MgAs2 (Pna21) was studied in PBEsol, where its average electronic part of the relative permittivity equals 9.402 and its n_avg (long-wavelength limit, mean over directions) equals 3.066. Within LDA, SrGaAlSe₄ (strontium gallium aluminum selenide) (P4/nbm, No. 125) is found to have an average electronic part of the relative permittivity of 6.173 and a n_avg (long-wavelength limit, mean over directions) of 2.485. CuAsO₂ (C2, No. 5) was studied in HLE16, where its average electronic part of the relative permittivity equals 3.790 and its n_avg (long-wavelength limit, mean over directions) equals 1.947. MgHgS2 (Pmn21) was studied in PBEsol (remark: doubtful), where its average electronic part of the relative permittivity equals 6.513 and its n_avg (long-wavelength limit, mean over directions) equals 2.552. Within PBEsol, CsPbCl₂Br (P4/mbm, No. 127) (remark: doubtful) is found to have an average electronic part of the relative permittivity of 4.043 and a n_avg (long-wavelength limit, mean over directions) of 2.011. MgCd2Hf3N6 (P31m) was studied in AK13, where its average electronic part of the relative permittivity equals 7.089, its n_avg (long-wavelength limit, mean over directions) equals 2.663 and its birefringence (ne − no) equals -0.202. Within r2SCAN, HgAlGaSe₂ (mercury aluminum gallium selenide) (C2/m, No. 12) is found to have an average electronic part of the relative permittivity of 6.359 and a n_avg (long-wavelength limit, mean over directions) of 2.522. Within PBEsol, ScAlInGaO₆ (R3, No. 146) is found to have an average electronic part of the relative permittivity of 4.415, a n_avg (long-wavelength limit, mean over directions) of 2.101 and a birefringence (ne − no) of -0.030.